We ran DFT-HSE06 on monoclinic Zn2PSb2As (space group Cc, monoclinic) (remark: doubtful: it includes the strain energy of another functional's geometry) and found that its enthalpy of mixing ΔH_mix from the Cmc21 end members Zn2PSb3 and Zn2PAs3 is -3.704 meV per atom.